Simulation summary

With DFT-PBEsol, we obtain for RhTi4N3 in #194 a ΔE_f of -1.59 eV atom⁻¹.

With r²SCAN+U, we obtain for BaFe2TiO6 in Cm a ΔE_f of -2.53 eV atom⁻¹.

Calculations on CuPtSe2 in #10 with r²SCAN+rVV10 yield a ΔE_f of -0.29 eV atom⁻¹.

With DFT (r2SCAN), we obtain for MoCo3Ni3 in #194 a ΔE_f of 0.26 eV atom⁻¹.

With r²SCAN+U, we obtain for CoIBr in #9 a ΔE_f of -0.50 eV atom⁻¹.

Calculations on Cu2HgRuSe4 in #14 with r²SCAN+rVV10 yield a ΔE_f of -0.15 eV atom⁻¹.

With DFT (r2SCAN), we obtain for SrMo2O7 in #1 a ΔE_f of -2.46 eV atom⁻¹.

Calculations on Ca2Mg3ZnP4 in #164 with LAK yield a ΔE_f of -1.04 eV atom⁻¹.

Calculations on Mn4AlB5O12Te in I-4 with r²SCAN+U yield a ΔE_f of -2.41 eV atom⁻¹.

With r²SCAN+rVV10, we obtain for WSbO5 in #4 a ΔE_f of -1.99 eV atom⁻¹.

With r²SCANh, we obtain for K8CaSc6GeS16 in #10 a ΔE_f of -1.86 eV atom⁻¹.

With DFT (r2SCAN), we obtain for BaZrO3 in #140 a ΔE_f of -3.60 eV atom⁻¹. Experiment gives BaZrO3 (Pm-3m) a formation enthalpy of -1779.5 kJ/mol (298 K).

With DFT (r2SCAN), we obtain for KSrBe2(BO3)2F in P63/m a ΔE_f of -2.96 eV atom⁻¹.

Calculations on GdBi3O6 in #13 with r²SCAN+rVV10 yield a ΔE_f of -1.94 eV atom⁻¹.

With DFT (r2SCAN), we obtain for SmAgUO5 in #12 a ΔE_f of -2.81 eV atom⁻¹.

Calculations on CuPtO2 in #98 with r²SCAN+U yield a ΔE_f of -0.73 eV atom⁻¹.

With r²SCANh, we obtain for B2O3 in #145 a ΔE_f of -2.52 eV atom⁻¹. As measured, B2O3 (α (hexagonal), P3121) has a formation enthalpy of -1272.8 kJ/mol (single crystal).

With DFT (r2SCAN), we obtain for MgSiO3 in #161 a ΔE_f of -2.85 eV atom⁻¹. Experiment gives MgSiO3 (enstatite, Pbca) a formation enthalpy of -1545.6 kJ/mol (298 K, assessed for consistency with phase equilibria).

With r²SCAN+U+rVV10, we obtain for VSiF7 in #147 a ΔE_f of -3.22 eV atom⁻¹.

With DFT (r2SCAN), we obtain for TlYbZnCl7 in #2 a ΔE_f of -1.63 eV atom⁻¹.

Calculations on Co2CuAl3 in P-3m1 with DFT (r2SCAN) yield a ΔE_f of -0.41 eV atom⁻¹.

With r²SCAN+rVV10, we obtain for Cu3ZnTe4 in I-42m a ΔE_f of -0.14 eV atom⁻¹.

With DFT (r2SCAN), we obtain for LuMoO3 in #182 a ΔE_f of -2.72 eV atom⁻¹.

Calculations on SnWO4 in #52 with hybrid DFT (HSE06) yield a ΔE_f of -1.83 eV atom⁻¹. When SnWO4 (phase not stated) is measured, the formation enthalpy is -1163 kJ/mol (298 K).

Calculations on YSeF in #166 with r²SCAN+rVV10 yield a ΔE_f of -3.20 eV atom⁻¹.

With DFT (r2SCAN), we obtain for BaP2 in P21/m a ΔE_f of -0.92 eV atom⁻¹.

With DFT (r2SCAN), we obtain for PtTi4N3 in #194 a ΔE_f of -1.65 eV atom⁻¹.

Calculations on LiCoRuO4 in #74 with DFT (r2SCAN) yield a ΔE_f of -1.41 eV atom⁻¹.

With DFT (r2SCAN), we obtain for Sc4CS4 in #2 a ΔE_f of -1.94 eV atom⁻¹.

With DFT (r2SCAN), we obtain for W2RhZn in P4/nmm a ΔE_f of 0.04 eV atom⁻¹.

With DFT (r2SCAN), we obtain for Cr2Ge in #62 a ΔE_f of -0.02 eV atom⁻¹.

With DFT (r2SCAN), we obtain for Ca3Ga3As4 in #164 a ΔE_f of -0.70 eV atom⁻¹.